Relaxed structures from a DFT study of HNMe2 adsorbed on fluorinated anatase TiO2(001), with 4.7 terminal F per nm²

They can include metastable forms and reference structures, such as a clean host or a free molecule. Learned potentials proposed many of the starting structures, and made any amorphous part.

A slab (C2F12H7NO66Ti36), relaxed in r2SCAN+rVV10 with the first 57 atoms held:
124
Lattice="11.3252 0 0 0 11.3252 0 0 0 31" pbc="T T F"
F 3.768 4.335 5.008
F 7.544 4.325 5
F 11.319 4.337 5.009
F 3.769 6.906 5.009
F 7.546 6.896 5.016
F 11.319 6.907 5.008
O 3.77 1.609 5.82
O 7.545 1.607 5.821
O 11.318 1.609 5.819
O 3.769 9.633 5.819
O 7.543 9.63 5.817
O 11.322 9.633 5.818
Ti 3.769 3.296 6.407
Ti 7.545 3.295 6.405
Ti 11.319 3.296 6.407
Ti 3.769 7.946 6.407
Ti 7.545 7.944 6.408
Ti 11.32 7.946 6.406
Ti 3.769 11.283 6.59
Ti 7.544 11.28 6.59
Ti 11.319 11.283 6.589
O 1.882 3.5 6.858
O 5.658 3.503 6.857
O 9.432 3.503 6.857
O 1.882 7.74 6.858
O 5.657 7.74 6.858
O 9.433 7.743 6.859
O 1.882 11.284 6.949
O 5.657 11.283 6.949
O 9.432 11.28 6.949
O 3.77 3.715 8.383
O 7.545 3.715 8.383
O 11.32 3.714 8.383
O 3.77 7.529 8.384
O 7.545 7.529 8.384
O 11.32 7.528 8.384
O 3.769 11.283 8.504
O 7.545 11.282 8.504
O 11.319 11.285 8.504
Ti 1.884 3.74 8.813
Ti 5.659 3.74 8.813
Ti 9.433 3.74 8.813
Ti 1.882 7.504 8.814
Ti 5.657 7.505 8.814
Ti 9.433 7.505 8.814
Ti 1.882 11.285 8.899
Ti 5.657 11.286 8.899
Ti 9.432 11.286 8.899
O 1.883 5.622 9.229
O 5.657 5.622 9.229
O 9.433 5.622 9.229
O 1.882 1.847 9.27
O 5.657 1.847 9.27
O 9.431 1.847 9.27
O 1.881 9.396 9.271
O 5.657 9.396 9.271
O 9.433 9.396 9.272
O 1.89 3.739 10.809
O 5.659 3.741 10.805
O 9.426 3.738 10.81
O 1.886 7.505 10.845
O 5.655 7.499 10.849
O 9.432 7.505 10.846
O 9.394 11.289 10.85
O 1.926 11.287 10.852
O 5.658 11.29 10.856
Ti 1.888 1.87 11.193
Ti 5.66 1.867 11.193
Ti 9.433 1.869 11.194
Ti 1.85 5.628 11.281
Ti 5.657 5.62 11.272
Ti 9.461 5.63 11.277
Ti 1.888 9.373 11.273
Ti 5.658 9.368 11.268
Ti 9.435 9.376 11.27
O 11.323 1.824 11.578
O 3.777 1.879 11.592
O 7.544 1.877 11.593
O 11.323 9.486 11.643
O 3.769 5.582 11.705
O 7.542 5.583 11.701
O 11.319 5.561 11.651
O 3.779 9.425 11.706
O 7.537 9.422 11.698
O 1.889 1.835 13.149
O 9.434 1.816 13.152
O 5.66 1.855 13.157
O 5.657 5.415 13.234
O 1.875 5.47 13.243
O 9.433 5.477 13.235
O 9.42 9.533 13.242
O 5.661 9.564 13.249
O 1.9 9.514 13.263
Ti 0 1.799 13.473
Ti 3.771 1.858 13.494
Ti 7.549 1.851 13.494
F 0.024 7.586 13.582
Ti 11.321 9.596 13.639
Ti 3.761 5.206 13.664
Ti 7.551 5.202 13.664
Ti 3.779 9.818 13.679
Ti 7.536 9.813 13.667
Ti 11.314 5.342 13.753
O 0.021 0.044 14.105
O 11.319 3.558 14.061
O 3.768 0.184 14.243
O 7.547 0.175 14.247
O 3.755 3.517 14.258
O 7.568 3.51 14.252
F 7.546 6.243 15.076
F 3.758 6.261 15.067
F 7.587 8.829 15.128
F 3.813 8.852 15.147
F 11.245 5.86 15.457
H 10.447 8.185 15.63
H 1.47 7.928 15.704
N 10.995 9.04 15.717
H 9.328 10.277 16.099
C 0.972 8.674 16.318
H 1.595 9.566 16.382
C 10.268 9.999 16.568
H 10.882 10.888 16.694
H 0.825 8.268 17.322
H 10.062 9.557 17.546
